Simulation summary

Calculations on HfPtS4 in P2/m with WC yield a me* of 0.43 m_0.

Calculations on Sr2GeTiO6 in P-3m1 with r2SCAN+rVV10 (remark: doubtful) yield a me* of 1.96 m_0.